DFT results

CaFe2Si2 (space group I4/mmm), +2% uniaxial strain along [100]; hybrid DFT (HSE06) (remark: doubtful); strain energy 2.167 meV/atom; stress along the uniaxial loading direction (positive for tension) 1.981 GPa